DFT results

Crystal	Case	Theory	Remark	Ratio of the proton's diffusivity to the deuteron's (at 100 °C)	Ratio of the proton's diffusivity to the deuteron's (at 200 °C)	Ratio of the proton's diffusivity to the deuteron's (at 300 °C)	Ratio of the proton's diffusivity to the deuteron's (at 400 °C)
H_int in a-InGaSnZnO, In:Ga:Sn:Zn = 2:1:1:2	145-atom sample no. 1	r2SCAN + transition-state theory	a learned potential made the glass; not checked against measurements	2.5	2.2	2.0	1.8
amorphous indium gallium zinc oxide (In:Ga:Zn = 1:2:1 in atomic ratio) with interstitial hydrogen	171-atom sample no. 3	r2SCAN + transition-state theory	a learned potential made the glass; not checked against measurements	2.5	2.1	1.8	1.7
amorphous indium tin zinc oxide (In:Sn:Zn = 3:1:2 in atomic ratio) with interstitial hydrogen	145-atom sample no. 3	r2SCAN + transition-state theory	a learned potential made the glass; not checked against measurements	1.8	1.7	1.6	1.5
amorphous indium gallium magnesium oxide (In:Ga:Mg = 1:1:1 in atomic ratio) with interstitial hydrogen	154-atom sample no. 3	r2SCAN + transition-state theory	a learned potential made the glass; not checked against measurements	2.3	1.9	1.7	1.6